Simulation summary

Q: What does DFT (r2SCAN) give for Li2CdGeO4 in Pmn21 (at 600 K)?
A: The phonon thermal conductivity in the a direction inside one 100 nm grain is 3.7 W/m-K, the phonon thermal conductivity in the b direction inside one 100 nm grain is 1.6 W/m-K and the c-axis lattice thermal conductivity of a single 100 nm grain is 2.2 W/m-K.

Q: What does r²SCAN+rVV10 give for monoclinic CuInMg<sub>2</sub>Se<sub>4</sub> in Cm, #8?
A: The energy above hull (E<sub>hull</sub>) is 45 meV/atom, the cohesive energy E<sub>c</sub> is 3.61 eV per atom and the ρ is 4.48 g/cm³.

Q: What does DFT (PBEsol) give for Ruddlesden-Popper Fe<sub>2</sub>O<sub>7</sub>Sr<sub>3</sub>?
A: The ρ(300 K) is 45 μΩ cm.

Q: What does r²SCAN and r²SCAN+rVV10 give for tetragonal Ba<sub>4</sub>BiOP in I4mm, #107?
A: The static dielectric constant ε<sub>0</sub> is 33.

Q: What does r²SCAN+rVV10 give for tetragonal Cu<sub>2</sub>Te<sub>4</sub>W in P-42m, #111 (T/K = 600)?
A: The cutoff frequency for 50% of the phonon heat transport is 30 cm⁻¹ and the cutoff frequency for 90% of the phonon heat transport is 66 cm⁻¹.

Q: What does r²SCAN + SOC give for orthorhombic mercury monoxide?
A: The intrinsic S at T = 900 K (DOS scattering model) is -693 uV/K.

Q: What does DFT (r2SCAN) give for Ni3Ti-type Pd<sub>3</sub>Zr?
A: The mean phonon frequency ⟨ω⟩ for Zr atoms is 152 cm⁻¹ and the mean phonon frequency ⟨ω⟩ for Pd atoms is 143 cm⁻¹.

Task: estimate the DFT (r2SCAN) result for L10 GaTi.
Answer: pressure coefficient of the highest-frequency mode 4.0 cm-1/GPa, mode gamma of the highest-energy phonon 1.86, smallest Gruneisen parameter of phonon modes at 50 cm-1 and above 1.75 and bulk modulus B 126 GPa